crystal  space group  functional  remark  Wiedemann–Franz electronic thermal conductivity at 300 K [W m-1 K-1]  Pugh's ductility index (B/G)  longitudinal elastic wave velocity (v_l) [km/s]  S-wave velocity V_S [km/s]  average elastic wave velocity v_m [km/s]  Debye temperature [K]  minimum lattice thermal conductivity κ_min [W m-1 K-1]
Zr2Pd2CuAgIn2  P-4m2  r²SCAN  metallic, and in good metals electrons carry most of the heat  22  3.60  4.49  2.02  2.28  260  0.70
HoV6Sn6  P6/mmm  r²SCAN  metallic, and in good metals electrons carry most of the heat  8.4  1.47  5.48  3.27  3.62  409  0.96